Simulation summary

When the reaction Ge(OH)F2-GeH3 + OH⁻ (Ge-Ge cleavage, aqueous, Ge cluster model) (associative attack at 1 molar etchant, with 3 more water molecules included explicitly) is calculated with PBE0-D3(BJ)/SMD//B3LYP-D4 (remark: this method missed its lab check; ωB97M-V's barriers for Ge and SiGe are far above those from measured etch rates), the Gibbs free energy of activation ΔG‡ at 25 °C for the greatest climb from the reactants or any previously reached minimum is 120.6 kJ/mol and the log10 of the per-bond transition state theory rate in s⁻¹ at 25 °C in 1 M etchant is -8.3.

We ran DFT (PBEsol) on 1L Al2SSe2 (α-In2Se3 prototype, bottom→top S-Al-Se-Al-Se) (homogeneous switching at fixed cell, polar state with the fourfold cation beneath) (remark: not checked against measurements) and found that its switching barrier, polar → reversed form is 99.07 meV per 5-atom cell and its reverse switching barrier (reversed → polar) is 44.56 meV per 5-atom cell.

When Hf(NH2)Cl2* → Hf(HCl)(NH)Cl* on Hf/N-terminated HfN(100) is calculated with r²SCAN+rVV10//rev-vdW-DF2 (remark: the same calculation in rev-vdW-DF2 missed its lab check; the path's real top is probably higher; only an estimate, as no saddle converged), the reaction barrier measured from the adsorbed reactant is 2.41 eV.

We ran G0W0@r²SCAN + r²SCAN relaxation energies on Ir on Nb's site in ferroelectric LiNbO3 (space group R3c) (remark: spin-orbit coupling matters here, and is left out; less sure for a partly filled d or f shell; a charge may not be stable; the host's gap is unsure; not converged with the cell's size; not checked against measurements) and found that its (4+/3+) level relative to the valence band maximum is 0.82 eV.